SrPdAl3 (I4mm), +2.25% shear strain between [001] and [110]
functional: HSE
remark: without LO-TO splitting
highest-frequency Γ mode without LO–TO splitting: 291 cm^-1